## MgMnO3 (Cmcm)
r²SCAN+U results
atomic volume: 9.0 Å^3/atom

## Hg2As3P (#4), (102) face
r2SCAN meta-GGA results
γ_surf: 0.23 J/m2

## 2H-AlN, temperature: 300
Boltzmann equation in PET-MAD, on a structure that the potential relaxed and DFT didn't results
κC/(κP + κC) at room temperature (phonon BTE, ML potential): 0.06 %
four-phonon scattering fraction for heat-carrying phonons at room temperature (BTE, MLIP): 2.1 %
phonon MFP at 50% of cumulative κL at room temperature from the Boltzmann transport equation with an MLIP: 196.2 nm
κph(300 K) along a from Boltzmann transport with a machine-learned force field: 286.62 W m⁻¹ K⁻¹
κph,b (300 K, MLIP + BTE): 286.62 W m⁻¹ K⁻¹
lattice thermal conductivity along the c axis at room temperature (BTE, MLIP): 280.54 W m⁻¹ K⁻¹
lab value: thermal conductivity 170 W/(m K) (packaging material), thermal conductivity 180 W/(m K) (substrate ceramic)

## HfF4 (#139), (001) face
r²SCAN+rVV10 results
γ_surf: 0.35 J/m2

## KBiP2S6 (#146)
r2SCAN meta-GGA results
density ρ: 2.98 g/cm³
E_coh per atom: 3.34 eV per atom

## orthorhombic SnWO4
r²SCAN+U results
density ρ: 7.37 g/cm³
energy above the lowest-energy combination of other phases: 8 meV atom⁻¹

## HgAsP (#33)
HSE06 hybrid DFT results
computed Eg (direct): 1.24 eV

## K2GeH2 (#2), (01-2) face
r2SCAN meta-GGA results
γ_surf: 0.14 J/m2

## Mg2ZnV2O8 (#82), temperature: 200
HSE06 hybrid DFT results
lattice part of the thermal conductivity parallel to c at 200 K (Boltzmann transport theory, HSE06 hybrid DFT): 0.93 W m⁻¹ K⁻¹

## Zn3SiP2Se2 (#115), temperature: 300, mass of: Si, mass: 72.6
Boltzmann equation in r²SCAN+rVV10, with Si's mass set to 72.6 results
off-diagonal share of the phonon thermal conductivity at room temperature from r2SCAN Boltzmann transport with one atomic species assigned a different mass: 0.61 %
r2SCAN BTE 4ph share of heat-carrying phonon scattering at room temperature with mass substitution on one element: 12.0 %
mean free path above which phonons carry half of the heat at room temperature (Boltzmann transport equation, r²SCAN, altered mass for one element): 211.8 nm
lattice thermal conductivity along the a axis at room temperature from the Boltzmann transport equation in r2SCAN with the atomic mass of one element changed: 19.06 W m⁻¹ K⁻¹
r2SCAN lattice thermal conductivity κ_lat in the b direction at room temperature from the Boltzmann transport equation with one element's mass altered: 19.06 W m⁻¹ K⁻¹
κph ∥ c (300 K, phonon BTE, DFT-r2SCAN, modified mass for one element): 12.48 W m⁻¹ K⁻¹

## CaCu3Co4O12 (Im-3), (211) surface
r2SCAN meta-GGA results
γ_surf: 1.40 J/m2

## ReRuB (#65)
r2SCAN meta-GGA results
magnetic moment: 0.00 μ_B/atom

## AuHgCd2 (#139), (110) face
r2SCAN meta-GGA results
γ_surf: 0.35 J/m2

## Ga2TaNb3O12 (#12)
r2SCAN meta-GGA results
bulk modulus B: 233 GPa

## Ca2ZrTiSi2O10 (#2)
PBE0 results
atomic volume: 12.1 Å^3/atom

## CrWO4 (#12), temperature: 300
Boltzmann equation in r²SCAN results
average phonon linewidth-to-frequency ratio at room temperature from the Boltzmann transport equation with r2SCAN: 0.80 %
Wigner coherence term as a fraction of the total lattice thermal conductivity at room temperature (r2SCAN, Boltzmann transport): 1.02 %

## MgZr3N (#221)
r2SCAN meta-GGA results
formation energy: -0.80 eV per atom

## Zr4CN2Cl2 (#164)
r²SCAN+D4 results
density ρ: 5.69 g/cm³
energy above the lowest-energy combination of other phases: 111 meV atom⁻¹
density of states at the Fermi energy: 0.20 per eV per atom

## Sc2Ta2C3N (#166)
r2SCAN meta-GGA results
second-highest principal plasma energy divided by the highest: 1
total solar absorptance of a smooth, flat surface: 55 %
T_vis (daylight, 10 nm thick film): 45 %
plasmonic quality factor −ε1/ε2 at 633 nm: 0.00
R(633 nm): 27 %
reflectance contrast between polarisations at 633 nm: 3 points

## BaCuBSe3 (#4)
HSE06 hybrid DFT results
remark: without LO-TO splitting
highest optical phonon frequency at Γ: 743 cm-1

## PtGe2O6 (P42/mnm)
r²SCAN, at 300 K with vibrations results
equilibrium volume at room temperature (r2SCAN + phonons): 9.93 Å^3/atom

## Cu2InAlSeS3 (#1), (010) face
r2SCAN meta-GGA results
γ_surf: 0.48 J/m2

## LaInN2 (#166)
r2SCAN meta-GGA results
density ρ: 7.61 g/cm³
energy above the lowest-energy combination of other phases: 103 meV atom⁻¹
E_coh per atom: 4.69 eV per atom

## Pb3Cd2O8 (P4332), (100) surface
r2SCAN meta-GGA results
γ_surf: 0.84 J/m2